1. hexagonal ZrCo$_6$Ge$_4$Si$_2$ (P$\bar{6}$m2, no. 187): AM05 formation energy per atom -0.5 eV/atom
2. hexagonal TaHf$_5$ (P$\bar{6}$2m, no. 189), on the lattice of ScHf5: rSCAN average DOS within approximately ±0.2 eV of the Fermi level 1.023 states/eV per atom
3. CdI2-type FeBr$_2$: vdW-DF average DOS within approximately ±0.2 eV of the Fermi level 1.166 states/eV per atom, mean magnitude of the group velocity on the Fermi surface 1.001 10⁵ m/s, spin polarisation near the Fermi level -100 %, largest atomic spin magnetic moment 3.582 Bohr magnetons; vs measured: ordered moment = 4.4 μB (CdI2 type, for Fe, extrapolated to 0 K)
4. orthorhombic ordered Ca$_{0.5}$Sr$_{0.5}$TiO$_3$ (Amm2, no. 38): SevenNet-l3i5 (machine-learned potential) formation energy per atom -3.1 eV/atom
5. tetragonal ordered AsGa$_{0.75}$Al$_{0.25}$N$_2$ (P$\bar{4}$, no. 81): PET-MAD-S 1.6 (machine-learned potential) cell volume per atom 12 A^3/atom
6. monoclinic ordered Si$_{0.5}$Ge$_{2.5}$N$_4$ (Pm, no. 6), +0.75% biaxial strain in the (001) plane: DFT-r2SCAN computed min. direct gap 2.935 eV
7. trigonal ordered Zr$_{0.5}$Ti$_{0.5}$As (P3m1, no. 156), P3m1 order with 32% unlike pairs: PET-OMat-S (machine-learned potential) formation energy per atom -1.0 eV/atom
8. 33R-SiC, -1.6% uniaxial strain along [0001]: DFT-PBEsol mean strain normal to the load axis 0.166 %
9. zinc-blende SiGe (F-43m): DFT (LDA) total energy with respect to the I212121-ordered phase 11.04 meV/atom
10. tetragonal NiCoPtAl$_3$ (P4mm, no. 99): PET-OMat-S (machine-learned potential) G$_H$ 64.22 GPa, VRH Young's modulus 171.3 GPa, elastic stiffness c11 235.2 GPa, elastic stiffness c12 121.7 GPa, elastic stiffness c13 157.2 GPa, elastic stiffness c33 200.6 GPa
11. monoclinic IrPt$_3$Si$_4$ (Pm, no. 6): DFT-PBE theoretical density 12.20 g/cm^3, average distance from each atom to its closest neighbor 2.428 Å, cell parameter a 5.548 Å, lattice parameter b 3.617 Å, unit-cell parameter c 6.035 Å, interaxial angle β in the conventional cell 90.36 °
12. orthorhombic GeSc$_2$SeTe$_3$ (Imm2, no. 44): PET-OMAD-S (machine-learned potential) lowest optical-branch frequency at the BZ center (negative for an imaginary mode) -90.85 1/cm
13. monoclinic ordered Sn$_{0.5}$Ge$_{0.3}$Si$_{0.2}$ (Cm, no. 8): revTPSS (remark: doubtful) average DOS within approximately ±0.2 eV of the Fermi level 0.057 states/eV per atom
14. cubic IrCoAgAl (F$\bar{4}$3m, no. 216): DFT-PBE cell volume per atom 14 A^3/atom
15. rhombohedral MgSiO$_3$ (R3c, no. 161), +1.5% uniaxial strain along [0001]: DFT-PBEsol E$_{strain}$ 1.979 meV/atom, axial stress under uniaxial loading (tensile positive) 4.833 GPa
16. trigonal La$_5$ScO$_9$ (P3m1, no. 156): AM05 computed band gap 3.3 eV